Simulation summary

Formula & Space group & Case & Functional & Remark & Result \\
\hline
interstitial O in a stack of orthorhombic Hf0.5Zr0.5O2 between TiN(111) electrodes with 5.6 more O per nm² & - & 1.5 Å from the outermost electrode layer at interface 2, areal density 6.3×10¹³ cm⁻² & HSE06 & one site in one model; the defect moves or rebonds away from this site; run without spin; not checked against measurements & formation energy with the electron reservoir at the electrode Fermi level and O2 molecules as the atomic reservoir -3.84 eV \\
an O vacancy with added N near the interface of amorphous Al2O3 on bixbyite In2O3(001) & - & 7.3 Å into the bixbyite In2O3 from interface 1 & TASK & one site in one model; the same calculation in HSE06 missed its lab check & charge-transition level (+2/0) above the valence band edge of bixbyite In2O3 0.69 eV; charge-transition level (0/-1) above the valence band edge of bixbyite In2O3 1.34 eV \\
amorphous In-Ga-Zn-O (In:Ga:Zn = 4:1:1) & - & In atom (with a share of the trapped electrons; neighbours O at 2.13, 2.16, 2.18 and 2.23 Å; nearest metal Zn at 3.03 Å; 1.96 Å from the defect) at an O vacancy (charge 0; the missing O was bonded to 3 In and 1 Zn; nearest metals Zn at 1.9 Å, In at 2.0 Å, In at 2.1 Å, In at 2.3 Å and In at 3.7 Å) & r2SCAN ΔSCF & not checked against measurements; a learned potential made the glass; it may ionize in a larger cell & In 3d core-level shift (CLS) from the mean In binding energy in the pristine film -0.48 eV \\
monoclinic IGZO & P2/m & Pt_Ga, ordered-cation model, N↑ − N↓ equivalent to 1 μB at q = 0 and 0 μB at q = -1 & HISS + one-dimensional multiphonon theory with HSE06 coupling & such values missed their lab check badly, and real capture can be far faster & direct non-radiative multiphonon capture cross-section for electrons at 300 K, defect initially in charge state 0 1.8e-14 cm² \\